| Compound | Space group | Case | lab value | Functional | Remark | Result |
|---|---|---|---|---|---|---|
| K2CdSnS4 | C2, #5 | ε_[010] = +1.6%, uniaxial | - | DFT (PBEsol) | - | lowest optical phonon frequency at Γ (imaginary shown as negative) 55.51 cm-1; average ε∞ 4.674; static refractive index n(0) averaged over directions 2.162 |
| PbZrO3 | P21/m, #11 | at 12 GPa | PbZrO3 (Pbam) at ambient pressure: electronic permittivity 4.8, refractive index 2.18 (at 589 nm, middle principal value) | DFT (r2SCAN) | - | lowest optical phonon frequency at Γ (imaginary shown as negative) 60.84 cm-1; average ε∞ 6.028; static refractive index n(0) averaged over directions 2.455 |
| Sr4TeSe3 | Pmmm, #47 | - | - | MACE-MPA-0 (machine-learned potential) | - | lowest optical phonon frequency at Γ (imaginary shown as negative) 59.24 cm-1 |
| AgGaTe2O8 | C2/m, #12 | constrained to the AgInTe2O8 lattice | - | MACE-MPA-0 (machine-learned potential) | - | lowest optical phonon frequency at Γ (imaginary shown as negative) 35.16 cm-1 |
| MgZr2Ti | P4/mmm, #123 | - | - | MACE-MPA-0 (machine-learned potential) | - | lowest optical phonon frequency at Γ (imaginary shown as negative) 103.3 cm-1 |
| Sr2AgO2I | R-3m, #166 | constrained to the Sr2AgO2Br lattice | - | DFT (r2SCAN) | - | lowest optical phonon frequency at Γ (imaginary shown as negative) 59.64 cm-1 |
| SrYZn2Si2 | P-3m1, #164 | - | - | DFT (PBEsol) | - | lowest optical phonon frequency at Γ (imaginary shown as negative) 100.3 cm-1; e-ph resistivity at 300 K (I ∥ ab) 31.61 μΩ-cm; c-axis electron-phonon resistivity at 300 K 205.9 μΩ-cm; electron-phonon coupling parameter 0.323; conduction-electron mean free path at 300 K 5.185 nm |
| GeSi2C2Sn | I-4m2, #119 | - | - | DFT (PBEsol) | - | lowest optical phonon frequency at Γ (imaginary shown as negative) 117.6 cm-1 |
| HfIr2Ga | I4/mmm, #139 | -2.4% biaxial strain parallel to (001), zero out-of-plane strain | - | hybrid DFT (HSE06) | - | lowest optical phonon frequency at Γ (imaginary shown as negative) 138.4 cm-1 |
| CaSiTeO6 | P-6c2, #188 | - | - | DFT (r2SCAN) | - | lowest optical phonon frequency at Γ (imaginary shown as negative) 62.83 cm-1; average ε∞ 3.196; static refractive index n(0) averaged over directions 1.788; extraordinary minus ordinary refractive index -0.148 |
| RbMgSbI6 | P312 | - | - | DFT (r2SCAN) | - | lowest optical phonon frequency at Γ (imaginary shown as negative) 24.81 cm-1; average ε∞ 4.010; static refractive index n(0) averaged over directions 2.002; extraordinary minus ordinary refractive index -0.275 |
| Ga3SbN3As | P3m1, #156 | constrained to the Ga3AlN3As lattice | - | DFT (PBEsol) | doubtful: this method may have relaxed the cell to another structure than the given one | lowest optical phonon frequency at Γ (imaginary shown as negative) -33.35 cm-1 |